{"compound": "HfTi2Fe(110) surface", "space_group": "P4/mmm", "system": "6.3 Å slab", "method": "DFT-LDA", "remark": "doubtful", "electronic density of states near the Fermi level (within about 0.2 eV) [states/eV per atom]": 1.145}
{"compound": "PdSn4", "space_group": "Ccce", "system": "(001) surface, 9.6 Å film", "method": "vdW-DF-cx", "electronic density of states near the Fermi level (within about 0.2 eV) [states/eV per atom]": 0.497}